DFT results

Formula & Space group & Case & Theory & E$_{vac}$ − E$_{VBM}$ [eV] \\
\hline
Cs$_2$NaTiCl$_6$ & - & slab cut parallel to the (110) plane, approximately 11 Å thick, with Br on the outermost Cl sites & HSE06 & 5.84 \\
Ba$_2$CaS$_3$ & Immm & (100) facet, 8.6-Å-thick slab & HSE06 & 4.60 \\
LiO$_3$ (lithium ozonide) & Imm2 & (100) facet, 5.4-Å-thick slab & MS1 & 5.79 \\
CaPdBN & P4/nmm & (100) facet, 13.1-Å-thick slab & r²SCAN & 3.25 \\